First-principles data

Compound & Symmetry & Functional & Result & experiment \\
\hline
Eu2Pd3AuGa4 & P-4m2 & r²SCAN & mass density 9.24 g/cm3; formation energy with respect to competing phases 45 meV atom⁻¹; atomization energy per atom 3.87 eV atom⁻¹; D(E$_{F}$) 0.70 per eV per atom & - \\
Cr5Al8 & R3m & r²SCAN & mass density 4.08 g/cm3; formation energy with respect to competing phases 164 meV atom⁻¹; atomization energy per atom 3.60 eV atom⁻¹; D(E$_{F}$) 0.28 per eV per atom & density 4.261 g/cm³ (X-ray) \\
calcium scandate (CaSc$_{2}$O$_{4}$) & Pnma & r²SCAN & mass density 3.93 g/cm3; formation energy with respect to competing phases -16 meV atom⁻¹; atomization energy per atom 6.75 eV atom⁻¹ & density 3.89 g/cm³ \\
Sr$_{2}$Ni$_{8}$P & Amm2 & r²SCAN & mass density 7.00 g/cm3; formation energy with respect to competing phases 109 meV atom⁻¹; atomization energy per atom 4.20 eV atom⁻¹; D(E$_{F}$) 0.65 per eV per atom & - \\
rubidium hexachlorotechnetate(IV) (Rb$_{2}$TcCl$_{6}$) & Fm$\bar{3}$m & r²SCAN+rVV10 & mass density 3.33 g/cm3; formation energy with respect to competing phases -160 meV atom⁻¹; atomization energy per atom 3.55 eV atom⁻¹ & - \\
FeC$_{6}$N$_{2}$H$_{6}$S$_{2}$Cl$_{2}$ & C2/c & r²SCAN+rVV10 & mass density 2.11 g/cm3; formation energy with respect to competing phases 281 meV atom⁻¹; atomization energy per atom 4.57 eV atom⁻¹ & - \\
potassium tetrasilicate wadeite & - & r²SCAN & mass density 3.08 g/cm3; formation energy with respect to competing phases -6 meV atom⁻¹; atomization energy per atom 5.92 eV atom⁻¹ & K2Si4O9 (phase not stated): density 2.335 g/cm³ \\
CuTaO3 & C2/m & r²SCAN+U & mass density 7.06 g/cm3; formation energy with respect to competing phases 29 meV atom⁻¹ & - \\
eta-manganese(II) nitride & I4/mmm & r²SCAN & mass density 6.05 g/cm3; formation energy with respect to competing phases -57 meV atom⁻¹; atomization energy per atom 4.44 eV atom⁻¹; D(E$_{F}$) 0.28 per eV per atom & - \\
CuGaGeS4 & I-4 & r²SCAN+rVV10 & mass density 4.01 g/cm3; formation energy with respect to competing phases -6 meV atom⁻¹; atomization energy per atom 3.95 eV atom⁻¹ & CuGaGeS4 (tetragonal): density 3.88 g/cm³ (calculated from lattice parameters, X-ray) \\
β-gallium oxide & - & r²SCAN & mass density 5.93 g/cm3; formation energy with respect to competing phases -335 meV atom⁻¹; atomization energy per atom 4.93 eV atom⁻¹ & density 5.94 g/cm³ (β), cohesive energy 4.94 eV per atom (heats of formation) \\
CdIn$_{2}$SnAs$_{4}$ & I$\bar{4}$2m & r²SCAN & mass density 5.55 g/cm3; formation energy with respect to competing phases 1 meV atom⁻¹; atomization energy per atom 2.87 eV atom⁻¹; D(E$_{F}$) 0.00 per eV per atom & - \\
Zr$_{2}$AlN & P6$_{3}$/mmc & r²SCAN & mass density 5.65 g/cm3; formation energy with respect to competing phases 57 meV atom⁻¹; atomization energy per atom 6.14 eV atom⁻¹; D(E$_{F}$) 0.37 per eV per atom & - \\
YHfF7 & P21 & r²SCAN & mass density 4.81 g/cm3; formation energy with respect to competing phases 14 meV atom⁻¹; atomization energy per atom 6.09 eV atom⁻¹ & - \\
monocalcium aluminate (CaAl$_{2}$O$_{4}$) & P2$_{1}$ & r²SCAN & mass density 2.94 g/cm3; formation energy with respect to competing phases 15 meV atom⁻¹; atomization energy per atom 6.26 eV atom⁻¹ & CaAl2O4 (P21/c): density 2.98 g/cm³ \\
V$_{3}$N$_{2}$ & Pmn2$_{1}$ & r²SCAN & mass density 6.18 g/cm3; formation energy with respect to competing phases 79 meV atom⁻¹; atomization energy per atom 5.84 eV atom⁻¹; D(E$_{F}$) 0.50 per eV per atom & - \\
V$_{5}$Co & Cmmm & r²SCAN & mass density 6.83 g/cm3; formation energy with respect to competing phases 22 meV atom⁻¹; atomization energy per atom 4.77 eV atom⁻¹; D(E$_{F}$) 0.90 per eV per atom & - \\
In$_{2}$TeS$_{2}$ & I4$_{1}$md & r²SCAN+rVV10 & mass density 4.52 g/cm3; formation energy with respect to competing phases 35 meV atom⁻¹; atomization energy per atom 3.41 eV atom⁻¹ & - \\
Li4Ti7O16 & Pnnm & r²SCAN+U & mass density 3.55 g/cm3; formation energy with respect to competing phases 17 meV atom⁻¹ & - \\
Mn & I-43m & r²SCAN & mass density 6.38 g/cm3; formation energy with respect to competing phases 119 meV atom⁻¹; atomization energy per atom 3.11 eV atom⁻¹; D(E$_{F}$) 0.92 per eV per atom & density 7.32 g/cm³, cohesive energy 2.92 eV per atom (heat of sublimation) \\
CaCrF$_{5}$ & C2/c & r²SCAN+U & mass density 3.14 g/cm3; formation energy with respect to competing phases 7 meV atom⁻¹ & - \\
La$_{5}$AsS$_{4}$ & Immm & r²SCAN & mass density 5.65 g/cm3; formation energy with respect to competing phases 4 meV atom⁻¹; atomization energy per atom 5.76 eV atom⁻¹; D(E$_{F}$) 0.50 per eV per atom & - \\
MgZn4S5 & P3m1 & r²SCAN+rVV10 & mass density 3.71 g/cm3; formation energy with respect to competing phases 23 meV atom⁻¹; atomization energy per atom 3.48 eV atom⁻¹ & - \\
arsenopyrite iron arsenic sulfide & - & r²SCAN & mass density 6.34 g/cm3; formation energy with respect to competing phases 5 meV atom⁻¹; atomization energy per atom 3.86 eV atom⁻¹ & density 6.07 g/cm³ (arsenopyrite, natural mineral) \\